Simulation summary

r2SCAN on HSE06 geometries gives the Ti-S pair (Ti_Hf–S_O) in monoclinic HfO2 (charge -2, spin 1, on the O site with 3 Hf at a mean 2.08 Å, about C1 symmetry, nucleus: O with 3 Hf at 2.10 to 2.19 Å and 1 Ti at 2.28 Å, 2.28 Å from the atom with the most spin) (remark: the sign means little, as η is near 1) an oxygen-17 quadrupole coupling constant (QCC) of -0.68 MHz.